With PBEsol, we obtain for hexagonal NbC [P-6m2] a DOS within ~0.2 eV of EF of 0.812 states/eV per atom, a mean Fermi speed of 3.681 10⁵ m/s, an arithmetic mean of the Voigt and Reuss shear moduli of 105.4 GPa, a Young's modulus (Voigt–Reuss–Hill average) of 281.7 GPa, a relative energy (rocksalt phase = 0) of 429.2 meV atom⁻¹ and an isotropic Poisson ratio (VRH) of 0.337. When NbC (Fm-3m) is measured, the shear modulus is 182 GPa and the Young's modulus is 580 GPa. When NbC (fcc, Fm-3m) is measured, the Poisson's ratio is 0.21. With r2SCAN, we obtain for V4MnRu [P4/mmm] a DOS within ~0.2 eV of EF of 0.570 states/eV per atom.